Computed values

the gas-phase dissociative electron attachment e⁻ + InMe(OtBu) → InMe⁻ + OtBu | B2GP-PLYP-D3(BJ)//ωB97X-D3(BJ) (remark: not checked against measurements) | Eth (thermochemical, 0 K): 1.90 eV
the gas-phase ion-pair formation e⁻ + AsH3 → AsH2⁺ + H⁻ + e⁻ | B2GP-PLYP-D3(BJ)//ωB97X-D3(BJ) (remark: not checked against measurements) | Eth (thermochemical, 0 K): 11.87 eV
electron-attachment-induced fragmentation of vapor-phase GaHCl into GaCl⁻ and neutral H | CCSD(T)//ωB97X-D3(BJ) (remark: not checked against measurements) | Eth (thermochemical, 0 K): 0.74 eV
gas-phase dissociative ionization e⁻ + MoCp2(OH)2 → MoCp(OH)2⁺ + Cp + 2 e⁻ | r²SCAN-D4//ωB97X-D3(BJ) (remark: not checked against measurements; a ground state's spin is unsure) | Eth (thermochemical, 0 K): 8.60 eV
the gas-phase ion-pair formation e⁻ + chd → C6H7⁺ (SMILES [CH]1C=CC=CC1) + H⁻ + e⁻, parent molecule: 1,3-cyclohexadiene | ωB97M-V//ωB97X-D3(BJ) (remark: not checked against measurements) | Eth (thermochemical, 0 K): 9.07 eV
the gas-phase ion-pair formation e⁻ + Zn(SiH3)2 → Zn(SiH3)⁺ + SiH3⁻ + e⁻ | r²SCAN-D4//ωB97X-D3(BJ) (remark: not checked against measurements) | Eth (thermochemical, 0 K): 8.46 eV
gas-phase ion-pair formation e⁻ + Mg(vinyl)Cl → Mg(vinyl)⁺ + Cl⁻ + e⁻ | CCSD(T)//ωB97X-D3(BJ) (remark: not checked against measurements) | Eth (thermochemical, 0 K): 8.06 eV
reaction BHFCl(g) + e⁻ → BFCl⁺(g) + H⁻(g) + e⁻ | CCSD(T)//ωB97X-D3(BJ) (remark: not checked against measurements) | Eth (thermochemical, 0 K): 11.67 eV
SiCl3⁻ + CF3 channel of dissociative attachment to Si(CF3)Cl3 in the gas phase | PBE0-D3(BJ)//ωB97X-D3(BJ) (remark: not checked against measurements) | Eth (thermochemical, 0 K): 0.58 eV
the gas-phase ion-pair formation e⁻ + In(CF3)3 → In(CF3)2⁺ + CF3⁻ + e⁻ | r²SCAN-D4//ωB97X-D3(BJ) (remark: not checked against measurements) | Eth (thermochemical, 0 K): 8.23 eV
gas-phase dissociative electron attachment e⁻ + ScCl2(SMe) → ScCl(SMe) + Cl⁻ | CCSD(T)//ωB97X-D3(BJ) (remark: not checked against measurements) | Eth (thermochemical, 0 K): 2.06 eV
the gas-phase ion-pair formation e⁻ + W(N2) → W⁻ + N2⁺ + e⁻ | B2GP-PLYP-D3(BJ)//ωB97X-D3(BJ) (remark: not checked against measurements; includes a large, rough spin-orbit shift; a ground state's spin is unsure) | Eth (thermochemical, 0 K): 15.29 eV